According to r2SCAN, the (011) surface of NiIr2 (Immm) (ending in Ir over Ir) has an electron work function of 5.57 eV.

According to r2SCAN+rVV10, a random alloy of WSe0.233Te1.767 (P63/mmc) has a mean first-shell distance R for W–Te pairs of 2.72 Å and a mean first-shell distance R for W–Se pairs of 2.54 Å.